Computed values

Calculations on an In atom (neighbours O at 2.07, 2.09, 2.11, 2.12 and 2.30 Å; nearest metal Zn at 3.02 Å; 5.78 Å from the defect) at an O vacancy holding one H (charge 0; as H on metal; the missing O was bonded to 1 Ga and 2 Zn; nearest metals Zn at 1.9 Å, Ga at 1.9 Å, Zn at 2.2 Å, Ga at 2.8 Å and Zn at 2.9 Å) in amorphous InGaZnO4 with r2SCAN meta-GGA (remark: a learned potential made the glass; the structure isn't a minimum in HSE06; this form is never the stable one in HSE06) yield a net s spin on the atom (in its PAW sphere) of 0.001 electrons, a net p spin on the atom (in its PAW sphere) of 0.002 electrons and a net d spin on the atom (in its PAW sphere) of 0.002 electrons.

Calculations on the reaction Ru(tmm)(CO)3 → Ru(tmm)(CO)2* + CO (Ru(tmm)(CO)3 = tricarbonyl(trimethylenemethane)ruthenium) on a-TiO2 with a surface OH coverage of 4.1 per nm² (surface cell area 1.46 nm², p = 10 Pa) with transition-state theory on optB88-vdW//r2SCAN+rVV10 (remark: r2SCAN+rVV10 missed its lab check on sticking probabilities; a lower path may exist; one patch of a glass that a learned potential made; with estimated vibrations) yield a log10 of the rate constant of the reaction from the adsorbed state in s⁻¹ (250 °C) of -3.7.